| Formula | Symmetry | Method | Result |
|---|---|---|---|
| NaCaSiO3(OH) | #4 | r²SCAN+rVV10 | density 2.83 g/cm³; energy above competing phases -12 meV/atom; cohesive energy 5.40 eV/atom |
| KB2PO6 | #9 | r2SCAN meta-GGA | density 2.93 g/cm³; energy above competing phases 32 meV/atom; cohesive energy 5.85 eV/atom |
| La4PtSi2 | I-42d | r2SCAN meta-GGA | density 6.73 g/cm³; energy above competing phases 47 meV/atom; cohesive energy 5.23 eV/atom; states at Fermi level 0.80 per eV per atom |
| Pd3Cu4 | #166 | r2SCAN meta-GGA | density 10.11 g/cm³; cohesive energy 3.92 eV/atom; states at Fermi level 0.40 per eV per atom |
| NaLi2NbO4 | Pmn21 | r2SCAN meta-GGA | density 3.23 g/cm³; energy above competing phases 33 meV/atom; cohesive energy 5.28 eV/atom |
| NiCrF4 | Cmmm | r²SCAN+U | density 4.23 g/cm³; energy above competing phases 146 meV/atom |
| K3AgAu2Sb2 | #12 | r2SCAN meta-GGA | density 5.83 g/cm³; energy above competing phases -5 meV/atom; cohesive energy 2.69 eV/atom |
| Fe5O8 | C2/m | r2SCAN meta-GGA | density 4.65 g/cm³; cohesive energy 5.11 eV/atom |